First-principles data

Within LDA, orthorhombic Au₂PbPBi [Amm2, orthorhombic] is found to have a D(E) averaged from about 0.2 eV below to about 0.2 eV above EF of 0.432 states/eV per atom. Sr2MnReBi4 [I-4m2] was studied in PBE (remark: doubtful), where its D(E) averaged from about 0.2 eV below to about 0.2 eV above EF equals 0.558 states/eV per atom, its spin polarization near the Fermi level equals -14.94 % and its largest local spin magnetic moment μ_spin equals 3.445 μ_B. Within LDA, tetragonal GeGa₂Te₄ [I4̄m2, tetragonal] (using the GeSc₂Te₄ cell parameters) is found to have a D(E) averaged from about 0.2 eV below to about 0.2 eV above EF of 0.636 states/eV per atom. Within PBEsol, orthorhombic Cr₃Fe₃Ga₂ [Amm2, orthorhombic] (using the Cr₃Fe₃Sn₂ cell parameters) is found to have a D(E) averaged from about 0.2 eV below to about 0.2 eV above EF of 0.833 states/eV per atom, a spin polarization near the Fermi level of 14.82 % and a largest local spin magnetic moment μ_spin of 2.176 μ_B. Within r2SCAN+rVV10, hexagonal Ni₂Ge (dinickel germanide) [P6₃/mmc, hexagonal] (P = 4.5 GPa) is found to have a D(E) averaged from about 0.2 eV below to about 0.2 eV above EF of 0.571 states/eV per atom. trigonal PbSi₂CGe₂ [P3m1, trigonal] was studied in r2SCAN, where its D(E) averaged from about 0.2 eV below to about 0.2 eV above EF equals 0.256 states/eV per atom. hexagonal Pd₂RuIrGe₂ [P6̄m2, hexagonal] (using the Pd₂RuNiGe₂ cell parameters) was studied in PBEsol, where its D(E) averaged from about 0.2 eV below to about 0.2 eV above EF equals 0.692 states/eV per atom. IrCo3 [Pm-3m] was studied in PW91, where its D(E) averaged from about 0.2 eV below to about 0.2 eV above EF equals 1.531 states/eV per atom, its Fermi-surface average of vF equals 2.931 10⁵ m/s, its spin polarization near the Fermi level equals -7.90 % and its largest local spin magnetic moment μ_spin equals 1.225 μ_B. Within PBE+D3(BJ), trigonal Nb₂SSe₃ [P3m1, trigonal] is found to have a D(E) averaged from about 0.2 eV below to about 0.2 eV above EF of 0.914 states/eV per atom. trigonal Zr₂MoN₃ [P3̄m1, trigonal] (-1% (0001) biaxial strain) was studied in PBEsol, where its D(E) averaged from about 0.2 eV below to about 0.2 eV above EF equals 0.479 states/eV per atom, its E_strain equals 2.372 meV per atom and its mean in-plane normal stress in the tension-positive convention equals -3.458 GPa. monoclinic HfTiGe₂Si₂ [C2, monoclinic] (+2.4% biaxial (001) strain at constant perpendicular cell length) was studied in PBEsol, where its D(E) averaged from about 0.2 eV below to about 0.2 eV above EF equals 0.351 states/eV per atom, its E_strain equals 16.39 meV per atom and its mean in-plane normal stress in the tension-positive convention equals 6.705 GPa. Within PBEsol, orthorhombic ScTaO₂ [Pnnm, orthorhombic] (+0.5% (100) biaxial strain) is found to have a D(E) averaged from about 0.2 eV below to about 0.2 eV above EF of 0.300 states/eV per atom, an E_strain of 0.658 meV per atom and a mean in-plane normal stress in the tension-positive convention of 2.592 GPa. An isolated sheet of TaMoSeTe₃ (uniaxial strain of +2% in the sheet plane, transverse to the shortest primitive vector, no Poisson relaxation) was studied in PBEsol, where its D(E) averaged from about 0.2 eV below to about 0.2 eV above EF equals 0.847 states/eV per atom, its E_strain equals 3.531 meV per atom and its uniaxial stress (tension positive) equals 1.647 N/m. Within r2SCAN, monoclinic CoNi₃Ge₂Si₂ [Pm, monoclinic] (using the PdNi₃Ge₂Si₂ cell parameters) is found to have a D(E) averaged from about 0.2 eV below to about 0.2 eV above EF of 0.306 states/eV per atom. YTi2Ga2Sb [P4mm] (at 2 GPa) was studied in AM05, where its D(E) averaged from about 0.2 eV below to about 0.2 eV above EF equals 0.655 states/eV per atom. orthorhombic LiHfZr₂ [Pmm2, orthorhombic] (P = 1.5 GPa) was studied in PBE, where its D(E) averaged from about 0.2 eV below to about 0.2 eV above EF equals 1.183 states/eV per atom. Within PBE, monoclinic Ni₃PdGe₄ [Pm, monoclinic] (shear strain of +1.5% between the [001] and [010] directions) is found to have a D(E) averaged from about 0.2 eV below to about 0.2 eV above EF of 0.355 states/eV per atom, an E_strain of 0.630 meV per atom and a shear stress of 0.899 GPa. Within rev-vdW-DF2, trigonal Ti₂ZrS₃Se₃ [P3m1, trigonal] (under uniaxial strain of +4.5% in the [11̄00] direction) (remark: doubtful) is found to have a D(E) averaged from about 0.2 eV below to about 0.2 eV above EF of 0.206 states/eV per atom. Within SCAN, InBN2 [P-6m2] (on the lattice of GaBN2) is found to have a D(E) averaged from about 0.2 eV below to about 0.2 eV above EF of 0.185 states/eV per atom and a Fermi-surface average of vF of 4.026 10⁵ m/s. Within PBE, NbWC [P3m1] (+1% uniaxial strain along [11-20]) is found to have a D(E) averaged from about 0.2 eV below to about 0.2 eV above EF of 0.357 states/eV per atom and a Fermi-surface average of vF of 6.301 10⁵ m/s. monoclinic PdPtS₂ [C2/m, monoclinic] was studied in LDA, where its D(E) averaged from about 0.2 eV below to about 0.2 eV above EF equals 0.547 states/eV per atom. KSnO3 [P4mm] was studied in PBEsol (remark: doubtful: the average over energy may be far from the value at the Fermi level itself, and can even change the other way), where its D(E) averaged from about 0.2 eV below to about 0.2 eV above EF equals 0.965 states/eV per atom. Within LDA, trigonal TaReS₂Te₂ [P3m1, trigonal] (-1.5% (0001) biaxial strain) is found to have a D(E) averaged from about 0.2 eV below to about 0.2 eV above EF of 0.911 states/eV per atom. tetragonal RuCoSi₄ [P4/mmm, tetragonal] (P = 16 GPa) was studied in PW91, where its D(E) averaged from about 0.2 eV below to about 0.2 eV above EF equals 0.373 states/eV per atom. Within PBEsol, cubic NiCu₂Al [F4̄3m, cubic] (P = 6 GPa) is found to have a D(E) averaged from about 0.2 eV below to about 0.2 eV above EF of 0.384 states/eV per atom and a Fermi-surface average of vF of 8.311 10⁵ m/s. tetragonal Bi₂CoNiO₆ [P4mm, tetragonal] was studied in PBEsol, where its D(E) averaged from about 0.2 eV below to about 0.2 eV above EF equals 0.489 states/eV per atom, its spin polarization near the Fermi level equals -46.53 % and its largest local spin magnetic moment μ_spin equals 0.724 μ_B. rhombohedral CoNiGe₂Si₂ [R3̄m, rhombohedral] was studied in RPBE, where its D(E) averaged from about 0.2 eV below to about 0.2 eV above EF equals 0.261 states/eV per atom. rhombohedral Ni₃S₂ (nickel subsulphide) [R32, rhombohedral] (-1.5% (0001) biaxial strain) was studied in LDA (VWN), where its D(E) averaged from about 0.2 eV below to about 0.2 eV above EF equals 0.407 states/eV per atom. tetragonal CuInSn [I4mm, tetragonal] was studied in MS2 (remark: doubtful), where its D(E) averaged from about 0.2 eV below to about 0.2 eV above EF equals 0.480 states/eV per atom and its Fermi-surface average of vF equals 9.484 10⁵ m/s. 3C-elemental silver was studied in PBE, where its D(E) averaged from about 0.2 eV below to about 0.2 eV above EF equals 0.255 states/eV per atom, its Fermi-surface average of vF equals 14.41 10⁵ m/s, its shear modulus (VRH average) equals 25.92 GPa, its VRH Young's modulus equals 70.75 GPa, its elastic stiffness coefficient c11 equals 101.6 GPa and its elastic stiffness coefficient c12 equals 80.19 GPa. Experiment gives it a shear modulus of 30.3 GPa (fcc), a Young's modulus of 78 GPa, a C11 of 124 GPa (A1, single crystal, 298 K, adiabatic) and a C12 of 93.7 GPa (single crystal, 300 K, adiabatic). Within r2SCAN, cubic TiCoAl₂ [Fm3̄m, cubic] (P = 4.5 GPa) is found to have a D(E) averaged from about 0.2 eV below to about 0.2 eV above EF of 0.765 states/eV per atom, a Fermi-surface average of vF of 2.677 10⁵ m/s and a spin polarization near the Fermi level of 60.38 %. Within optB86b-vdW, cubic YZrPt₄ [F4̄3m, cubic] (P = 10 GPa) is found to have a D(E) averaged from about 0.2 eV below to about 0.2 eV above EF of 0.599 states/eV per atom.